Calculated properties

Crystal & System & Method & Remark & Mean energy of the Sc d level in the conduction band (above the valence band edge) [eV] & Bottom of the Sc d level in the conduction band (above the valence band edge) [eV] & Top of the Sc d level in the conduction band (above the valence band edge) [eV] & Filling of the Sc d level in the conduction band [%] & Share on Sc of the Sc d level in the conduction band [%] \\
\hline
β-Ga2O3:Sc (C2/m) with [Sc] = 1.6×10²¹ cm⁻³ (4.17% of the Ga sites) & neutral dopant in a periodic supercell, site coordinated by 6 O, undoped r2SCAN lattice parameters, Cs site symmetry, without SOC & r2SCAN meta-GGA & not checked against measurements & 5.91 & 5.57 & 6.30 & 0.0 & 68 \\